Crystal	Case	Method	Remark	Result
2×1-reconstructed Si(100) with both atoms of each dimer terminated by one H apiece	reaction Si-H* + MoO2Cl2 → Si-(MoO2Cl2·H)*, 1.18 nm² supercell	HSE06-D3(BJ)//r2SCAN+rVV10	r2SCAN+rVV10 missed its lab check on barriers	transition-state energy (relative to the separated reactants) 0.06 eV
hydroxyl-terminated beta-Ga2O3 (010) surface carrying 5.8 OH/nm² at terminal sites and 5.8 OH/nm² at bridging sites	Hf atom (in C9H24HfN3; bonded to 3 N, and to 3 O of the surface) of the adsorbed product of the step O-H* + Hf(NEtMe)4 → O-Hf(NEtMe)3* + HNEtMe, surface coverage 0.73 nm⁻²	HSE06 ΔSCF on r2SCAN+rVV10 geometries	not checked against measurements; the product may have lower forms; less sure for a transition metal in a compound	core-level Hf 4f7/2 binding-energy shift (relative to Hf bonded to 4 N in gaseous Hf(NEtMe)4) -0.09 eV
amorphous In-Zn mixed oxide with a molar In-to-Zn ratio of 5:1	O atom (bonded to 3 In; 1.74 Å from the defect) at interstitial H (charge +1; as a hydroxyl; nearest metals In at 2.6 Å, In at 2.7 Å, In at 2.7 Å, In at 2.8 Å and In at 3.0 Å)	LAK on r2SCAN geometries	such values missed their lab check; a learned potential made the glass; the sign means little, as η is near 1	quadrupole coupling C_Q of ¹⁷O -3.51 MHz
dissociation of adsorbed Al(CH3)2F into adsorbed Al(CH3)F and CH3 on the Al-terminated Al3Ti(110) surface	-	rev-vdW-DF2	this method puts whole depositions too far uphill	reaction energy (each species adsorbed separately) 0.02 eV